TaIrCoAl (P4mm) by GGA-PBEsol => elastic tensor component C13 181.5 GPa, elastic tensor component C33 360.3 GPa, elastic tensor component C44 139.9 GPa, direction-averaged ω_p 5.447 eV, ħω_p,ab 5.317 eV, Drude plasma frequency for light polarized along c 5.698 eV
tetragonal intermetallic Pd2PtAl (P4/mmm) by GGA-PBEsol => elastic tensor component C13 189.2 GPa, elastic tensor component C33 248.4 GPa, elastic tensor component C44 101.0 GPa, direction-averaged ω_p 6.643 eV, ħω_p,ab 6.827 eV, Drude plasma frequency for light polarized along c 6.259 eV
CsKMgSe2 (I-4m2) by GGA-PBEsol => elastic tensor component C13 7.82 GPa, elastic tensor component C33 21.24 GPa, elastic tensor component C44 1.84 GPa, median of the optical transition energies 4.865 eV, Poisson's ratio (Voigt–Reuss–Hill average) 0.356, polycrystalline longitudinal elastic wave velocity v_l 2.531 km s⁻¹
tetragonal intermetallic CaMgAu2 (P4/mmm) by HSE => elastic tensor component C13 49.21 GPa, elastic tensor component C33 107.4 GPa, elastic tensor component C44 29.47 GPa, Poisson's ratio (Voigt–Reuss–Hill average) 0.324, polycrystalline longitudinal elastic wave velocity v_l 3.267 km s⁻¹, transverse elastic wave velocity in the polycrystal 1.668 km s⁻¹
hexagonal potassium silver copper telluride (K2AgCuTe2) (P-6m2) by GGA-PBEsol => elastic tensor component C13 11.25 GPa, elastic tensor component C33 28.83 GPa, elastic tensor component C44 12.49 GPa, Poisson's ratio (Voigt–Reuss–Hill average) 0.255, polycrystalline longitudinal elastic wave velocity v_l 3.357 km s⁻¹, transverse elastic wave velocity in the polycrystal 1.924 km s⁻¹
tetragonal intermetallic TaZnGaMg (I-4m2) by HSE => elastic tensor component C13 95.13 GPa, elastic tensor component C33 141.6 GPa, elastic tensor component C44 64.15 GPa, Poisson's ratio (Voigt–Reuss–Hill average) 0.295, polycrystalline longitudinal elastic wave velocity v_l 4.547 km s⁻¹, transverse elastic wave velocity in the polycrystal 2.451 km s⁻¹
rhombohedral potassium hexafluoroaurate(V) (R-3) by vdW-DF-C09 => elastic tensor component C13 11.80 GPa, elastic tensor component C33 65.81 GPa, elastic tensor component C44 12.03 GPa, Poisson's ratio (Voigt–Reuss–Hill average) 0.262, polycrystalline longitudinal elastic wave velocity v_l 3.073 km s⁻¹, transverse elastic wave velocity in the polycrystal 1.744 km s⁻¹
tetragonal SrZnGeS4 (I-4) by GGA-PBEsol => elastic tensor component C13 24.76 GPa, elastic tensor component C33 50.70 GPa, elastic tensor component C44 21.34 GPa, Poisson's ratio (Voigt–Reuss–Hill average) 0.256, polycrystalline longitudinal elastic wave velocity v_l 4.209 km s⁻¹, transverse elastic wave velocity in the polycrystal 2.412 km s⁻¹
tetragonal magnesium zirconium silicide (MgZr2Si) (P4/mmm) by HSE => elastic tensor component C13 84.32 GPa, elastic tensor component C33 127.8 GPa, elastic tensor component C44 89.11 GPa, Poisson's ratio (Voigt–Reuss–Hill average) 0.288, polycrystalline longitudinal elastic wave velocity v_l 5.760 km s⁻¹, transverse elastic wave velocity in the polycrystal 3.143 km s⁻¹
ScHfZr2 (P4/mmm) by HSE => elastic tensor component C13 64.24 GPa, elastic tensor component C33 118.8 GPa, elastic tensor component C44 48.50 GPa, Poisson's ratio (Voigt–Reuss–Hill average) 0.293, polycrystalline longitudinal elastic wave velocity v_l 4.354 km s⁻¹, transverse elastic wave velocity in the polycrystal 2.357 km s⁻¹
rhombohedral calcium tin nitride (CaSn2N2) (R-3m) by rev-vdW-DF2 => elastic tensor component C13 18.18 GPa, elastic tensor component C33 32.99 GPa, elastic tensor component C44 11.24 GPa, Poisson's ratio (Voigt–Reuss–Hill average) 0.250
tetragonal ordered Cs1.5Rb0.5S (P-4m2) by optPBE-vdW => elastic tensor component C13 9.55 GPa, elastic tensor component C33 26.96 GPa, elastic tensor component C44 4.25 GPa, Poisson's ratio (Voigt–Reuss–Hill average) 0.334, polycrystalline longitudinal elastic wave velocity v_l 2.592 km s⁻¹, transverse elastic wave velocity in the polycrystal 1.294 km s⁻¹